Relaxed structures from a DFT study of the reaction NbI5* → NbI4* + I* on Si-terminated NbSi2(10-12) precovered with 7.8 Cl per nm²

They can include metastable forms and reference structures, such as a clean host or a free molecule. Learned potentials proposed many of the starting structures, and made any amorphous part.

A slab (Cl12Nb27Si60), relaxed in rev-vdW-DF2 with the first 45 atoms held:
99
Lattice="14.3393 0 0 -4.658 10.7008 0 0 0 30" pbc="T T F"
Si 10.837 1.617 6
Si 6.56 2.243 6.037
Si -0.275 5.184 6
Si 9.787 5.81 6.037
Si 2.952 8.751 6
Si -1.325 9.377 6.037
Si 13.782 0.504 6.487
Si 2.67 4.071 6.487
Si 5.897 7.638 6.487
Nb 8.364 0.541 6.881
Si 4.105 1.081 6.863
Nb 11.592 4.108 6.881
Si 7.332 4.648 6.863
Nb 0.479 7.674 6.881
Si 10.559 8.215 6.863
Nb 0.284 2.986 7.313
Nb 3.511 6.553 7.313
Nb 6.738 10.12 7.313
Nb 1.702 0.082 7.744
Nb 4.929 3.648 7.744
Nb 8.156 7.215 7.744
Si 9.119 3.031 7.763
Si -1.993 6.598 7.763
Si 1.234 10.165 7.763
Si 12.238 1.901 8.138
Si 1.126 5.468 8.138
Si 4.353 9.035 8.138
Si 6.803 2.023 8.588
Si 2.526 2.649 8.626
Si 10.03 5.59 8.588
Si 5.753 6.216 8.626
Si -1.082 9.157 8.588
Si 8.981 9.783 8.626
Si 9.748 0.911 9.076
Si -1.364 4.478 9.076
Si 1.863 8.045 9.076
Nb 4.331 0.947 9.47
Si 0.071 1.487 9.451
Nb 7.558 4.514 9.47
Si 3.298 5.054 9.451
Nb 10.785 8.081 9.47
Si 6.525 8.621 9.451
Nb 10.589 3.393 9.901
Nb -0.523 6.96 9.901
Nb 2.704 10.526 9.901
Nb 11.999 0.474 10.344
Si 5.078 3.422 10.318
Nb 0.909 4.068 10.335
Nb 4.12 7.632 10.279
Si -2.81 10.582 10.345
Si 8.346 7.042 10.355
Si 8.205 2.294 10.716
Si 11.411 5.855 10.684
Si 0.332 9.419 10.707
Si 1.751 6.656 11.113
Si 4.919 10.181 11.14
Si 5.949 5.981 11.156
Si 2.724 2.432 11.284
Si 12.831 3.013 11.313
Si 9.185 9.552 11.302
Si 8.915 4.917 11.655
Si 5.729 1.329 11.78
Si -2.198 8.48 11.78
Nb 3.583 4.978 11.932
Si 10.437 1.926 12.047
Si -0.79 5.375 12.014
Nb 6.684 8.502 11.965
Nb 0.338 1.387 12.052
Si 2.562 8.986 12.096
Nb 3.373 0.166 12.435
Nb 6.563 3.803 12.398
Nb 9.789 7.262 12.617
Nb 11.116 4.449 12.843
Si 4.383 7.421 12.845
Nb 0.179 7.88 12.83
Nb 8.001 0.767 12.871
Si 1.288 4.732 12.954
Si 11.582 0.132 13.088
Si 7.327 6.325 13.123
Si 4.248 2.779 13.249
Si -3.634 10.009 13.311
Si 8.866 3.139 13.393
Si -2.138 6.71 13.463
Si 0.995 10.227 13.494
Si 4.928 9.588 13.831
Si 2.332 6.704 13.906
Si 13.137 1.357 14.242
Cl 1.008 2.963 14.213
Cl 6.383 5.185 14.723
Cl 9.621 8.719 14.739
Cl 9.714 5.495 14.778
Cl 12.127 3.233 14.886
Cl -2.086 10.617 14.91
Cl 6.747 0.36 15.162
Cl -0.99 7.395 15.155
Cl 4.168 2.756 15.353
Cl 2.662 6.326 15.937
Cl 5.277 9.148 15.863
Cl 13.607 0.817 16.2
